Simulation summary

| compound | space group | case | functional | result |
|---|---|---|---|---|
| In3AsTeSe2 | #8 | - | r²SCAN+rVV10 | density 5.39 g/cm^3; energy above the lowest-energy combination of other phases 22 meV per atom; atomization energy per atom 3.20 eV/atom |
| CdZnAsBr | #51 | - | DFT (r2SCAN) | density 4.87 g/cm^3; energy above the lowest-energy combination of other phases 40 meV per atom; atomization energy per atom 2.17 eV/atom |
| Ca3Zn2P4 | #12 | - | DFT (r2SCAN) | density 3.41 g/cm^3; energy above the lowest-energy combination of other phases 27 meV per atom; atomization energy per atom 3.55 eV/atom |
| Pd48CuP15 | Cm | no spin | DFT (r2SCAN) | density 9.98 g/cm^3; atomization energy per atom 4.41 eV/atom; density of states at the Fermi level 0.317 per eV per atom |
| sulvanite-type Cu3VSe4 | - | - | r²SCAN+rVV10 | density 5.47 g/cm^3; atomization energy per atom 4.07 eV/atom |
| Mn6FeZnN2 | #123 | - | DFT (r2SCAN) | density 6.52 g/cm^3; energy above the lowest-energy combination of other phases 23 meV per atom; atomization energy per atom 3.83 eV/atom; density of states at the Fermi level 0.37 per eV per atom |
| In3Te4 | #166 | - | optB86b-vdW | density 6.56 g/cm^3; energy above the lowest-energy combination of other phases -7 meV per atom; density of states at the Fermi level 0.22 per eV per atom |
| Lu2GeTe | #141 | - | r²SCAN+rVV10 | density 8.96 g/cm^3; energy above the lowest-energy combination of other phases 57 meV per atom; atomization energy per atom 5.15 eV/atom; density of states at the Fermi level 0.11 per eV per atom |
| ReSeS | #2 | - | r²SCAN+rVV10 | density 8.35 g/cm^3; energy above the lowest-energy combination of other phases 24 meV per atom; atomization energy per atom 5.14 eV/atom |
| clinopyroxene SrCoGe2O6 | - | - | r²SCAN+U | density 5.11 g/cm^3; energy above the lowest-energy combination of other phases -5 meV per atom |
| Na4TeO5 | P-1 | - | DFT (r2SCAN) | density 4.10 g/cm^3; energy above the lowest-energy combination of other phases -80 meV per atom; atomization energy per atom 3.78 eV/atom |
| ordered In0.25Al0.75P | #215 | - | DFT (r2SCAN) | density 3.05 g/cm^3; energy above the lowest-energy combination of other phases 12 meV per atom; atomization energy per atom 3.98 eV/atom |